Computed values

[r2SCAN+rVV10] freestanding (112)-oriented tetragonal Hf0.5Zr0.5O2 (P42/nmc) thin film with a thickness of 8 cation layers, orientation given in the axes of a 3.6 × 3.6 × 5.2 Å cell, Hf planes alternating with Zr planes, both faces clean (remark: not checked against measurements; the film left that phase as it relaxed, and what it became depends on the search): mean d(M–O_2c) at the surface = 2.00 Å, ⟨q_Bader⟩ of surface O_2c = -1.26 e, mean d(M–O_3c) at the surface = 2.11 Å, ⟨q_Bader⟩ of surface O_3c = -1.31 e
[r2SCAN+rVV10] a free-standing (100) film of 6 cation layers cut from monoclinic (P21/c) ZrO2, bare (remark: not checked against measurements): mean d(M–O_2c) at the surface = 1.98 Å, ⟨q_Bader⟩ of surface O_2c = -1.21 e, mean d(M–O_4c) at the surface = 2.25 Å, ⟨q_Bader⟩ of surface O_4c = -1.39 e
[r2SCAN+rVV10] a free-standing (100) film of 2 cation layers cut from non-polar orthorhombic (Pbcn) HfO2, indexed on a 4.9 × 5.7 × 5.2 Å cell, bare (remark: not checked against measurements; the film left that phase as it relaxed, and what it became depends on the search): mean d(M–O_2c) at the surface = 2.04 Å, ⟨q_Bader⟩ of surface O_2c = -1.31 e, mean d(M–O_3c) at the surface = 2.04 Å, ⟨q_Bader⟩ of surface O_3c = -1.29 e